compound	case	method	DOS near EF (about ±0.2 eV) [states/eV per atom]	degree of spin polarisation around EF [%]	maximum atom-resolved spin moment [Bohr magnetons]
Pt6Cr2B	thin film exposing the (111) face, ~14 Å thick, indexed on the ordered crystal's axes	HSE12	0.349	-13.63	3.712